Simulation summary

Task: estimate the harmonic transition-state theory on optB88-vdW//rev-vdW-DF2 result for the reaction Ir(MeCp)(cod)* → Ir(cyclo[C(CH2)CHCHCHCH])(cod)* + H* on Ir(211) precovered with 7.7 O per nm² (1.82 nm² cell, cod: 1,5-cyclooctadiene) (remark: the same calculation in rev-vdW-DF2 missed its lab check on clean surfaces' barriers; an adsorbed state may be short-lived; may be too fast, as any rise to the separated fragments isn't counted).
Answer: log10 of the rate constant of the forward reaction in s⁻¹ at 200 °C -2.5, log10 of the rate constant of the forward reaction in s⁻¹ at 300 °C -0.2 and log10 of the rate constant of the forward reaction in s⁻¹ at 400 °C 1.4

Task: estimate the rev-vdW-DF2//r2SCAN+rVV10 result for the reaction Zr-O-H* + TiCl4 → Zr-O-TiCl3* + HCl (next cycle's ligand exchange; following O-H* + ZrCl4 → O-ZrCl3* + HCl and then O-ZrCl3* + H2O → O-ZrCl2(OH)* + HCl and then O-ZrCl2(OH)* + H2O → O-ZrCl(OH)2* + HCl and then O-ZrCl(OH)2* + H2O → O-Zr(OH)3* + HCl; the grafted Zr is bonded to one O and one OH of the surface) on α-cristobalite SiO2(101) with a single-silanol surface concentration of 4.9 × 10¹⁴ cm⁻² (slab area 1.63 nm² per cell) (remark: not checked against measurements).
Answer: adsorption energy prior to reaction (negative values indicate binding) -1.34 eV and energy of the separated products relative to the separated reactants for the best site identified -0.40 eV

Task: estimate the B3LYP-D4/C-PCM result for the Si-Si bond-breaking attack of HF2⁻(aq) on the Si(SiH3)(OH)2-SiH3 cluster model of silicon (4 additional explicit H₂O, etchant at 1 mol L⁻¹, associative reaction path) (remark: this method missed its lab check).
Answer: Gibbs free energy at 25 °C of the upper point relative to the lower point (points taken from the ωB97M-V barrier) 62.2 kJ mol⁻¹

Task: estimate the HSE result for the (Al_Si–P_Si) defect complex in Si2N2O (space group Cmc21) (charge -1, spin 1/2, about C1 symmetry, nucleus: Si with 1 O at 1.62 Å and 3 N at 1.70 to 1.72 Å, 3.03 Å from the atom with the most spin) (remark: this charge is never the stable one; the isotropic part lacks core polarization).
Answer: smallest-magnitude principal value of the ²⁹Si hyperfine tensor 4.64 MHz, median-magnitude eigenvalue of A(²⁹Si) 8.78 MHz and ²⁹Si A-tensor eigenvalue of greatest magnitude 9.66 MHz